Computed values

compound & symmetry & case & theory & remark & result \\
\hline
In2GaAlP4 & P3m1 & - & GFN1-xTB (tight binding) & - & atomic volume 24.0 Å³ per atom \\
orthorhombic CaBa2As2 & Cmc2_1, no. 36 & +2.4% biaxial strain in the (001) plane & PET-MAD-S 1.6 (machine-learned potential) & - & strain energy 7.514 meV atom⁻¹; mean in-plane stress (negative in compression) 1.292 GPa \\
monoclinic AlGa2Sb3 & Cc, no. 9 & - & r2SCAN meta-GGA & - & enthalpy of formation -0.24 eV atom⁻¹ \\
hexagonal Ru3LaSi2 & P6/mmm, no. 191 & -2.4% biaxial strain in the (0001) plane, other dimensions held & DFT (PBE) & - & near-Fermi-level density of states (DOS, window half-width ≈ 0.2 eV) 0.975 states/eV per atom; strain energy 23.54 meV atom⁻¹; mean in-plane stress (negative in compression) -9.719 GPa \\
rhombohedral KAsF6 & R-3, no. 148 & - & HSE06 hybrid DFT & - & calculated electronic band gap 7.61 eV \\
monoclinic FeCa2P2O8 & C2/m, no. 12 & - & PBE+U & - & enthalpy of formation -2.97 eV atom⁻¹ \\
TiMoN2 & P4/mmm & - & RPBE & - & atomic volume 10.1 Å³ per atom \\
monoclinic V2CuCdO7 & C2, no. 5 & - & AM05 & - & maximum atom-resolved spin moment 0.571 μ_B \\
monoclinic MoW2Ta & P2/m, no. 10 & - & MACE-MPA-0 (machine-learned potential) & - & Voigt–Reuss–Hill shear modulus 121.3 GPa; Young's modulus (Voigt–Reuss–Hill average) 323.3 GPa; VRH Poisson's ratio 0.333; polycrystalline P-wave velocity 5.461 km s⁻¹; polycrystalline transverse sound velocity 2.734 km s⁻¹; elastic Debye temperature θD 358.7 K \\
tetragonal ZnNaAs & P4/nmm, no. 129 & - & PBE+SOC & doubtful: it includes the strain energy of another functional's geometry & enthalpy of formation -0.43 eV atom⁻¹ \\
orthorhombic Al2InAs3 & Imm2, no. 44 & - & HSE06@PBE & - & calculated lowest direct band-gap energy E_dir 1.568 eV \\
rutile HfO2 & - & +1.6% biaxial strain in the (001) plane, other dimensions held & rSCAN & - & harmonic mean of the directional hole effective masses 2.029 m0 \\